Task: estimate the PET-OMat-S (machine-learned potential) result for WGeSi$_2$O$_8$ [#12] (under uniaxial strain of +1% in the [010] direction, other dimensions fixed).
Answer: energy relative to the unstrained cell 1.498 meV/atom and uniaxial stress, positive in tension 5.069 GPa

Q: What does GGA-PBEsol give for LiCaP [#189] (under biaxial strain of +2% in the (0001) plane)?
A: The volume is 19.5 Å³ per atom.

Q: What does PBE+D3(BJ) give for H$_4$MgZnO$_4$ [#12] (uniaxial [010] strain of +1.5%)?
A: The calculated smallest direct gap is 3.372 eV.

Q: What does LDA give for a sheet of TaTeSe?
A: The density of states within about 0.2 eV of the Fermi level is 0.946 states/eV per atom.

Task: estimate the AM05 result for theta-alumina (uniaxial [010] strain of +1.6%).
Answer: hole mass (harmonic mean over directions) 4.269 m_e

Task: estimate the GGA-PBEsol result for MoRu2Al [Fm-3m].
Answer: density of states within about 0.2 eV of the Fermi level 0.903 states/eV per atom and mean Fermi velocity 2.510 10⁵ m/s

Q: What does r²SCAN give for MgZnSiO$_4$ [#12]?
A: The calculated band gap is 4.08 eV.

Task: estimate the GGA-PBEsol result for Cd$_3$SeTe$_2$ [#156].
Answer: calculated smallest direct gap 0.238 eV